Simulation summary

Ta₇Mo (space group P4/mmm), tungsten-on-molybdenum substitution (W_Mo), 1/4 substitution | r²SCAN+SOC (remark: doubtful: it includes the strain energy of another functional's geometry) | substitution energy: 0.14 eV
RaAs₂O₆ (space group P3̄1m), (101̄1) face, 7.0 Å slab | HSE | mean nearest-neighbor separation: 1.864 Å | film thickness (nucleus to nucleus): 5.277 Å | min. internuclear distance: 1.680 Å
δ′-Ti2N (space group I41/amd), Mo substituting for Ti, 1 in 20 | r²SCAN | unit cell dimension a: 4.133 Å | lattice parameter c: 8.813 Å | average bond length at the dopant site (3 nearest neighbors): 2.114 Å | relative change in mean atomic volume: -0.236 %
Zr₃NbC₄ (space group Cmmm), boron-on-carbon substitution (B_C) (next to 2 Nb and 4 Zr), with 12.5% boron | r²SCAN+SOC | D(E) averaged from about 0.4 eV below to about 0.4 eV above EF: 0.187 states/eV per atom
MgCrF₆ (space group P312), neutral interstitial chromium (Crᵢ), 24-atom supercell | GGA-PBEsol | D(E) averaged from about 0.4 eV below to about 0.4 eV above EF: 0.053 states/eV per atom | spin polarisation near the Fermi level: 99.71 % | total spin moment per cell: 12 μB | highest spin moment of any atom: 2.582 μB
CsAuSe₂S (space group C2/c) | HSE | unit cell dimension a: 6.558 Å | unit cell dimension b: 14.06 Å | lattice parameter c: 7.879 Å | calculated density: 5.041 g/cc | mean nearest-neighbor separation: 2.555 Å | ∠(a, c) of the conventional cell: 109.5 degrees
Zr₂Ta₂NbFe (space group C2/m) | MACE-MPA-0 (machine-learned potential) | formation energy: -0.03 eV atom⁻¹
In6AsSb5 (space group Amm2), neutral In-on-Sb antisite (next to 6 In and 2 Sb), 24-atom cell | GGA-PBEsol | D(E) averaged from about 0.4 eV below to about 0.4 eV above EF: 0.392 states/eV per atom
TiNiAg (space group I4mm), (110) face, 6.7 Å slab | HSE | D(E) averaged from about 0.2 eV below to about 0.2 eV above EF: 0.519 states/eV per atom
ZrMo₃S₈ (space group Imm2), chlorine-on-sulfur substitution (Cl_S) (site 2 of 4), 1/16 substitution | DFT-LDA | D(E) averaged from about 0.4 eV below to about 0.4 eV above EF: 0.271 states/eV per atom
LaGa₃ (space group P6₃/mmc), neutral gallium monovacancy (V_Ga), 24-atom supercell | r²SCAN | mean outward relaxation of the nearest neighbours around the defect: -0.055 Å | largest displacement magnitude among host-lattice atoms: 0.071 Å
Hf₃Co₂NiSi₃ (space group P3m1), (112̄0) face, 7.9 Å slab | r²SCAN+rVV10 | E_vac − EF: 4.02 eV
YMoO₃ (space group Pnma), (100) face, 11.8 Å slab | HSE (remark: not the ground state) | E_vac − E_CBM: 2.51 eV
MgZn2O3 (space group P3m1), Ag substituting for Zn (site 4 of 4), 1 in 16 | r²SCAN+rVV10 | substitution energy: 4.25 eV
RuIr₈, (110) surface slab, ~12 Å thick ({100} of the parent cubic lattice) | HSE | computed energy gap: 0.00 eV
VB (space group Pnma), neutral V vacancy, 32-atom cell, V-rich | r²SCAN | defect formation enthalpy ΔHf: 5.03 eV
Ir₂PdZn₄ (space group I4/mmm), silver-on-palladium substitution (Ag_Pd), 1/4 substitution | HSE | D(E) averaged from about 0.4 eV below to about 0.4 eV above EF: 0.191 states/eV per atom
HfMoO₄ (space group I4₁/amd), (110) face, 3.5 Å slab | PBEsol+DMFT | largest paramagnetic-state d-shell local moment at long times: 1.772 μB | largest instantaneous d-shell magnetic moment: 2.135 μB
RbBi2Br7 (space group P-1) | GGA-PBEsol | mean atomic volume: 35.7 Å3/atom
rock-salt BaO (space group Fm3̄m) | DD-RSH-CAM | computed widest band gap in the vicinity of the Fermi level: 4.585 eV | computed occupied-unoccupied gap: 4.585 eV [observed: band gap = 4.2 eV (single crystal)]
BaZn2Bi2 (space group I4/mmm) | r²SCAN | formation energy: -0.45 eV atom⁻¹
TaMoWAl (space group I4/mmm) | HSE | mean atomic volume: 16.1 Å3/atom
antiperovskite Ca₃SnO (space group Pm3̄m), yttrium-on-calcium substitution (Y_Ca), 1/21 substitution | r²SCAN | unit cell dimension a: 4.814 Å | average bond length at the dopant site (2 nearest neighbors): 2.327 Å | relative change in mean atomic volume: -0.226 %
Sr₂AuN (space group R3̄m) | HISS | computed minimum direct band gap: 1.342 eV
CdZn₂S₂Se (space group P6₃mc), (101̄0) face, 6.8 Å slab | HSE | E_vac − E_CBM: 3.62 eV
Sr₂CaIr (space group Pnma), (010) face, 14.5 Å slab | HSE (remark: doubtful: the k-mesh, or the interpolation on it, may be too coarse) | E_vac − EF: 2.48 eV
rock-salt PbPo, (001) face, 6.6 Å slab | HSE | E_vac − E_CBM: 3.34 eV
Fe₃Co₃Ni (space group I4mm) | PBEsol+DMFT | computed energy gap: 0.00 eV
Y3SeS2 (space group P-3m1), neutral Y vacancy (next to 3 S and 3 Se), 24-atom cell | HISS | D(E) averaged from about 0.4 eV below to about 0.4 eV above EF: 0.324 states/eV per atom
ScZr₂Rh₄Zn (space group R3̄m), (112̄0) face, 11.2 Å slab | BEEF-vdW | computed energy gap: 0.00 eV
ErAgTe₂ (space group P4̄2₁m), (100) face, 3.5 Å slab | GGA-PBEsol | surface formation energy: 0.52 J/m2
β-NiC₂O₄, neutral carbon monovacancy (V_C), 28-atom supercell | GGA-PBEsol (remark: not the ground state) | total spin moment per cell: 8 μB | highest spin moment of any atom: 1.601 μB